C atom in an interstitial position near the boundary between nitrided SiO2 and 4H-SiC polar faces, 5.6 Å into the amorphous SiO2 from interface 2, the C face, (000-1), of 4H-SiC against nitrided SiO2, bonded to 2 O + 1 Si at charge +2, bonded to 1 O + 2 Si at charge -2 by HISS (remark: one site in one model; includes a wider rearrangement of the stack; not converged with the cell's size; the same calculation in HSE06 missed its lab check) -> transition level above valence band of 4H-SiC (+2/0) 1.35 eV